DFT results

Within HSE06 hybrid DFT, Pd₃Fe₂ in Cmcm, No. 63 (all spins aligned parallel) is found to have an electronic density of states near the Fermi level (within about 0.4 eV) of 0.411 states/eV per atom, a spin polarization near E_F of -43.75 % and a maximum local spin moment of 3.486 μB.

PuNaCO₅ in P6₃/mmc, No. 194 ((112̄0) plane strained biaxially by +2.4%) was studied in PET-OMat-S (machine-learned potential), where its volume per atom equals 14.1 Å³/atom.

Within DFT-LDA, CaNiSi2 in Cmcm is found to have an electronic density of states near the Fermi level (within about 0.2 eV) of 0.402 states/eV per atom.

Within r2SCAN+D3(BJ), arsenic dioxide in Pmna, No. 53 is found to have a density ρ of 4.571 g/cc, a mean nearest-neighbor separation of 1.791 Å, a unit cell dimension a of 5.917 Å, a lattice constant b of 4.899 Å, a c-axis lattice parameter of 5.360 Å and an average distance from the As site to its 2 nearest neighbors of 1.784 Å.

BeNaAs in P4/nmm, No. 129 was studied in DFT (PBEsol), where its reciprocal of the direction-averaged inverse hole effective mass equals 0.267 mₑ, its Voigt–Reuss–Hill shear modulus equals 32.21 GPa, its Young's modulus E in the Hill approximation equals 78.90 GPa, its elastic stiffness constant C11 equals 120.9 GPa and its elastic stiffness constant C12 equals 19.88 GPa.

Within evGW0@r2SCAN, BiBa₂Cl in R3̄m, No. 166 is found to have a calculated E_g^dir of 1.900 eV.

Within HSE06 hybrid DFT, Hf₂Ge in I4/mcm, No. 140 (-3% [110] uniaxial strain) is found to have a volume per atom of 19.1 Å³/atom.

PbCuH₆ in R3̄m, No. 166 was studied in HSE06 hybrid DFT (remark: doubtful: it includes the strain energy of another functional's geometry), where its E_form equals 0.59 eV/atom.